{"compound": "thermal ALD of Mo on Mo(321) from MoCl4, then N2H4", "system": "doses: 10 Pa for 2 s then 100 Pa for 10 s, with 5 s purges", "method": "a mean-field microkinetic model on rev-vdW-DF2 (worse than guessing on published processes)", "remark": "this model missed its lab check; every site acts as a step edge in the model; saturation is unsure, as dense layers rebuild the surface; no growth of Mo, with solid MoN favoured; that may be false, as this functional puts deposition too far uphill", "net growth per cycle (GPC) of Mo at 100 °C [atoms/nm²]": 0.00, "net growth per cycle (GPC) of Mo at 200 °C [atoms/nm²]": 0.00}